DFT results

With rev-vdW-DF2 on r2SCAN+rVV10 geometries, we obtain for the reaction Si-O + H2 → Si-H + H-O of one molecule with one Si-O bond in ZrSiO4 in the amorphous state (mean over 3 typical bonds) (remark: barely checked against measurements; a learned potential made the glass; probably about 0.2 eV too low, to judge by coupled cluster on molecules; the search is unsure in glasses with a metal; at some sites the attacked bond doesn't fully break) a transition-state energy relative to the gas-phase molecule and pristine glass of 2.37 eV.

Calculations on an O atom (neighbours Ga at 1.79 Å (which has 4 O), Ga at 1.85 Å (4 O), In at 2.08 Å (6 O)) in a-InGaZnO4 (low density, 4.75 g/cc) (defect-free, quenched sample 7, 1 eV broadening, energy scale calibrated to ZnO's measured peak) with LAK with a full core hole on r2SCAN geometries (remark: such values missed their lab check; a learned potential made the glass) yield a leading-edge position of the O K-edge XAS at σ_abs = 0.25 Mb of 532.80 eV, an E_centroid (O K-edge XAS, 528–548 eV) of 539.14 eV, an energy of the 1st of 4 peaks in the oxygen K-edge X-ray absorption spectrum of 534.4 eV, an O K-edge NEXAFS peak energy (2nd peak out of 4) of 536.3 eV, an oxygen K-edge NEXAFS peak position (3rd peak out of 4) of 538.1 eV and an O K-edge XANES peak energy (peak 4 of 4) of 543.2 eV.

Calculations on the band of the bend of CH bonded to two O (mixed with the antisymmetric O-C stretch of CH bonded to two O; the higher in wavenumber of 2 such; one mode per cell) at the reacting site after the step O-Ru(C5H5)* + HCOOH → O-Ru(O2CH)* + CpH (earlier: RuCp2 binds at O-H and loses Cp as CpH) on Q³ α-cristobalite SiO2(101) surface (4.9 SiOH nm⁻²) (1.6 nm² cell) with r2SCAN+rVV10 (remark: such values missed their lab check in r2SCAN+rVV10; the product may have lower forms) yield a band position (harmonic approximation) of 1301 cm-1 and a harmonic freq. (deuterated, H → D) of 977 cm-1.

Calculations on the loss of one H atom from adsorbed CHC(O)O to the Rh(100) surface, leaving CC(O)O* and H* with r2SCAN+rVV10//rev-vdW-DF2 (remark: not checked against measurements) yield a reaction energy E_rxn, non-interacting separate adsorbates of 0.04 eV.

With r2SCAN ΔSCF on r2SCAN+rVV10 geometries, we obtain for an F atom (in F5W; bonded to W; accepting an H bond from N, accepting an H bond from O; one of 4 alike) of reacted WF6 (split into F5H2NW (with NH2 from the slab, on Hf and O) and F (on Hf)) on aminated m-HfO2(001) surface with bridging NH2 and bridging OH coverages of 3.8 and 3.8 nm⁻², respectively (coverage 0.95 per nm²) (remark: its lab check passed, but had no case like this; the surface is metastable, as it has a lower form; other products may be lower) a F 1s binding energy (referenced to the vacuum level of the adsorbate-free surface, calibrated to one measured line) of 689.77 eV.

With r2SCAN + transition-state theory with a kT/h prefactor, we obtain for a Ga dangling bond (backed by three As) near the interface of HfO2 on GaAs(110) (1.0 Å into the GaAs from interface 2, the lower (110) face of GaAs against HfO2, total charge 0, reaction: Ga• + H2O → Ga-OH + H) (remark: one path at one site in one model; the released atom ends up bonded, not free; not checked against measurements) a log10 of the ZPE-corrected reverse rate constant in s⁻¹ at 125 °C of 2.9 and a log10 of the ZPE-corrected reverse rate constant in s⁻¹ at 400 °C of 7.2.

Calculations on P on Si's site next to Ti on Si's site in beta-Si3N4 in P63/m (charge 0, spin 1/2, about C1 symmetry, nucleus: Si with 4 N at 1.67 to 1.74 Å, 2.98 Å from the atom with the most spin) with r2SCAN on HSE06 geometries yield an integrated spin magnetization in the atom's Voronoi volume of 0.007 electrons.

With r2SCAN, we obtain for cleavage on the (001) plane of RuO2 in P42/mnm (rutile-type structure, cut between atomic planes 1.55 Å apart, with Ru and O outermost on both sides) a surface broken bond density Db of 19.9 per nm² and a longitudinal modulus along the plane normal of 582 GPa.

Calculations on polar orthorhombic HfO2 (space group 29) with cation-site Be at 3.12% and compensating O vacancies on 1.56% of the O sublattice ((111) film at +2% biaxial strain, one quasi-random Hf31BeO63 cell, uniform polarization reversal with the polar and spacer layers swapping roles) with HSE06 on r2SCAN+rVV10 geometries (remark: not checked against measurements; may be too low, as this method's own top may lie elsewhere; another path to the same state is lower) yield a ferroelectric switching barrier of 38.0 meV per formula unit.

With ωB97M-V//r2SCAN+rVV10, we obtain for the reaction Hf* + 4 F* + CH4(g) → Hf vacancy + HfF3(CH3)(g) + HF(g) at a top Hf atom (originally bonded to 6 F) on HfF4(-111) (1.78 nm² cell) (remark: r2SCAN+rVV10 missed its lab check on which materials etch) an overall reaction energy per removed atom of 5.15 eV.

With r2SCAN, we obtain for an In atom (bonded to 5 O; to 6 O without the defect; 2.54 Å from the defect) at interstitial H (charge -1; as H on metal; nearest metals In at 1.9 Å, In at 1.9 Å, In at 2.5 Å, In at 3.1 Å and In at 3.4 Å) in amorphous In-Zn oxide (In:Zn = 2:1) (remark: not checked against measurements; a learned potential made the glass; the structure isn't a minimum in HSE06; usually not the lowest form at this charge; includes a lasting rearrangement of the glass; without the cell's charged background, about 0.2 eV higher per unit of positive charge; with the core hole its sign may differ) an initial-state In 1s core-level binding energy shift relative to the In average in the defect-free film of 0.25 eV and a defect-induced initial-state shift in the In 1s binding energy of the same atom of 0.38 eV.

Calculations on a lithium dopant on a zirconium site in monoclinic ZrO2 in P21/c (charge -2, spin 1/2, about C1 symmetry, nucleus: O with 3 Zr at 2.05 to 2.20 Å, 2.72 Å from the atom with the most spin) with r2SCAN on HSE06 geometries (remark: this charge is never the stable one) yield an integrated spin magnetization in the atom's Voronoi volume of 0.054 electrons.

With DD-PBE0, we obtain for N_O in amorphous In-Ga oxide (In:Ga = 1:5) (at an O site originally bonded to Ga at 1.84 Å, Ga at 1.90 Å, Ga at 1.98 Å) (remark: a learned potential made the glass; not checked against measurements, and a related check on crystals missed; one site in one model; includes a lasting rearrangement of the glass) a reaction energy for filling the oxygen vacancy with ½N2 (charge state +2 → -1, Fermi level at the CBM, negative if favorable) of -1.35 eV.

With DD-PBE0 on HSE06 geometries, we obtain for a pair made of a beryllium dopant on a silicon site and an aluminum dopant on a silicon site in 4H-SiC (4H polytype, charge 0, spin 1/2, on the hexagonal site of Si and the quasi-cubic site of Si, about Cs symmetry, nucleus: C with 1 Be at 1.80 Å and 3 Si at 1.87 to 1.89 Å, 3.16 Å from the atom with the most spin) (remark: the ground state is unsure; may be spin-contaminated) an integrated spin magnetization in the atom's Voronoi volume of 0.065 electrons.

With ωB97M-V//ωB97X-D3(BJ), we obtain for the gas-phase dissociative electron attachment e⁻ + ScPhCl2 → ScCl2⁻ + Ph (remark: not checked against measurements) a thermodynamic energy threshold E_thr at 0 K of 1.86 eV.

Calculations on a Zn atom (neighbours O at 1.97, 2.07, 2.08 and 2.22 Å; H at 1.65 Å; nearest metal Zn at 2.97 Å; 1.65 Å from the defect) at interstitial H (charge -1; as H on metal; nearest metals Zn at 1.7 Å, Zn at 1.8 Å, Ga at 3.0 Å, Ga at 3.1 Å and Ga at 3.1 Å) in amorphous oxide of Ga and Zn in the atomic ratio 1:1 with LAK on r2SCAN geometries (remark: such values missed their lab check; a learned potential made the glass; usually not the lowest form at this charge) yield a zinc-67 quadrupolar coupling C_Q of -24.8 MHz and an electric field gradient asymmetry parameter of 0.68.

With PBEsol on HSE06 geometries, we obtain for a pair made of a zinc dopant on a gallium site and a cadmium dopant on a gallium site in 3C-GaP (charge -1, spin 1/2, about Cs symmetry, nucleus: Ga with 4 P at 2.31 to 2.37 Å, 2.31 Å from the atom with the most spin, mean of 2 alike) an integrated spin magnetization in the atom's Voronoi volume of 0.003 electrons.

Calculations on the reaction SiFI2* → SiFI* + I* on Ni/Si-terminated NiSi(010) (axes b < a < c) with rev-vdW-DF2 yield a breaking Si-I bond distance at the TS of 2.77 Å, an abs(ν_imag) at the TS, rigid slab of 20 cm-1, a net atomic Bader charges summed over the adsorbate in the transition state of -0.10 e and a zero-point energy contribution to the forward activation barrier of 0.00 eV.

With transition-state theory on r2SCAN+rVV10, we obtain for the reaction H* + H* → H2(g) (recombinative desorption) at two bonded surface atoms (Ga-H and As-H) on otherwise clean (110) surface of GaAs subjected to +1.5% strain in the surface plane (1.39 nm² cell) (remark: this method missed its lab check on barriers; a higher saddle may lie on the way) a log10(k/s⁻¹) at 400 °C of 3.2, a log10(k/s⁻¹) at 550 °C of 5.0 and a log10(k/s⁻¹) at 700 °C of 6.3.

Calculations on the formation of GeH3(OH) and GeF(OH)2(GeH3) from HF and Ge(OH)2(GeH3)(OGeH3) in aqueous solution (undissociated molecules at 1 mol/L in pure water, no explicit solvent) with r2SCAN-D4/SMD//B3LYP-D4 (remark: checked against only a few measurements; the continuum hydrates HF too weakly) yield a ΔG_rxn at 25 °C of -36.4 kJ/mol.

With rev-vdW-DF2, we obtain for an ordered monolayer of the phosphonic acid C12H11O3P (R-PO(OH)2 → RPO3H* + H*, R = biphenyl-4-yl, H* on a surface anion) on pristine GaN(10-10) (4.06 molecules per nm², 2 per cell) (remark: this kind of calculation missed its lab check; such changes were mostly too negative; protons moved, so the layer isn't quite the equation's product) a work function shift relative to the uncoated surface, from the vacuum potential step in the absence of band bending of 0.10 eV.

With RPBE//rev-vdW-DF2, we obtain for the reaction 5 Ti(CH3CH(CH3)O)4(g) + 3 SiH3CH3(g) → Ti5Si3(s) + 20 CH3C(CH3)O(g) + 3/2 C2H4(g) + 16 H2(g) (remark: this method missed its lab check, putting depositions too far uphill) a ZPE-uncorrected reaction energy (electronic energies only) of 26.41 eV, a free energy of reaction, ΔGr, at 200 °C and a partial pressure of 1 bar for each gas of 1.45 eV, a free energy of reaction, ΔGr, at 300 °C and a partial pressure of 1 bar for each gas of -2.93 eV and a free energy of reaction, ΔGr, at 400 °C and a partial pressure of 1 bar for each gas of -7.32 eV.

Calculations on CoCp2 adsorbed on Co/Si-terminated CoSi(100) precovered with 14.1 Si per nm² (1.56 nm² cell) with rev-vdW-DF2 yield a net atoms-in-molecules (AIM) charge of the adsorbate of -0.38 e, an adsorbate-induced work function change of -0.65 eV and a highest harmonic vibrational frequency of the adsorbate of 3155 cm-1.

With PBEsol on HSE06 geometries, we obtain for a tin dopant on an yttrium site in cubic Y2O3 (charge 0, spin 1/2, on the Y site with 6 O at a mean 2.28 Å, about S6 symmetry, nucleus: Y with 6 O at 2.25 to 2.33 Å, 4.0 Å from the atom with the most spin, mean of 6 alike) (remark: this charge is never the stable one; the isotropic part lacks core polarization) an isotropic HFCC of ⁸⁹Y of -4.17 MHz and a ⁸⁹Y dipolar hyperfine coupling constant T (A∥ = A_iso + 2T) of -0.30 MHz.

With r2SCAN, we obtain for C on O's site with added H near the interface of amorphous Al2O3 on β-Ga2O3(-201) (0.8 Å into the β-Ga2O3 from interface 1) (remark: one site in one model; the passivant doesn't stay bonded at the defect; the same calculation in HSE06 missed its lab check) a defect transition energy (+1/-1) measured upward from the top of the β-Ga2O3 valence band of 1.83 eV.

With HSE06 on r2SCAN+rVV10 geometries, we obtain for wurtzite GaN alloyed with Ca and Sn at 8.33% and 8.33% of the cation sites, respectively (stress-free, one quasi-random Ga40Ca4Sn4N48 cell, lowest unconstrained path found for polarization reversal in 48 formula units) (remark: not checked against measurements) a ferroelectric switching barrier of 89.7 meV per formula unit.

With PBEsol on r2SCAN+rVV10 geometries, we obtain for perovskite BaZrO3 with 1 Y for Zr and 1 Ta for Zr in 8 formula units (lowest arrangement found, stress-free, space group P4/m, pseudocubic axes a ≤ b ≤ c) (remark: not checked against measurements) an a-axis Born effective charge averaged over the O atoms of -2.91 e, an average Born effective charge of O along the b axis of -2.91 e and an average Born effective charge of O along the c axis of -2.93 e.

With r2SCAN, we obtain for a complex of added chlorine and a trivalent silicon center (back-bonded to three C) near the interface in structural model 3 of SiO2-covered polar-face 4H-SiC (0.7 Å into the 4H-SiC from interface 1, the Si face, (0001), of 4H-SiC against SiO2) (remark: one site in one model; the site was built around H, so may be tight; a lower structure may be missing; its depth differs with its charge; not checked against measurements) an energy required to remove the Cl atom to a free neutral atom at fixed defect charge 0 of 4.55 eV, a Cl binding energy EB w.r.t. the free atom in the p-type limit (EF at the VBM of 4H-SiC, positive means bound) of 3.48 eV, a binding energy relative to an isolated Cl atom with the Fermi level at midgap of 4H-SiC (positive = bound) of 4.55 eV and a Cl removal energy referenced to the free atom at EF = Ev + Eg of 4H-SiC (positive if bound) of 4.39 eV.

With HSE06 at r2SCAN's lattice, we obtain for a pair made of a lanthanum vacancy and a silicon dopant on a lanthanum site in hexagonal La2O3 (charge -2, C1 but nearly Cs symmetry) a mean Si–O distance (defect Si to 4 O neighbours) of 1.653 Å.

Calculations on Si-C bond rupture in the SiF3-CH2OH model cluster by HF2⁻(aq), representing a pristine or plasma-processed low-k film (3 further explicit waters, etchant at 1 mol/L, associative path) with PBE0-D3(BJ)/SMD//B3LYP-D4 (remark: this method missed its lab check; the change with temperature is unreliable) yield a log10(k_Eyring/s⁻¹) per bond at 80 °C with 1 mol/L etchant of -3.9.

With r2SCAN, we obtain for interstitial O next to a vacancy of Ru in RuAl in Pm-3m (in a hole beside the vacant site) (remark: not checked against measurements; a lower pair with a displaced host atom isn't counted) a relative formation energy of O (most stable site = 0) under extreme Ru-rich conditions, at which a native defect forms at no energy cost of 1.07 eV, a relative formation energy of O (most stable site = 0) under extreme Al-rich conditions, at which a native defect forms at no energy cost of 0.12 eV and a relative formation energy of O (most stable site = 0) at chemical potentials midway between the two limits of 0.59 eV.

With rev-vdW-DF2, we obtain for CH3CHOH on Ir(111) with 7.8 preadsorbed Cl atoms per nm² (1.03 nm² cell) (remark: the search may have missed a lower arrangement of the layer) a net atoms-in-molecules (AIM) charge of the adsorbate of 0.02 e, an adsorbate-induced work function change of -0.30 eV and a highest harmonic vibrational frequency of the adsorbate of 3063 cm-1.